HISS gives H-decorated O vacancy near the interface of amorphous ZrO₂ on amorphous Al₂O₃ (0.6 Å from interface 1 on the amorphous ZrO₂ side) (remark: one site in one model; the glass itself may hold the carrier; a nearby site is lower; a lower state of another sort isn't counted; the same calculation in HSE06 missed its lab check) a +1/0 trap level above the valence band edge of amorphous ZrO₂ of 5.14 eV.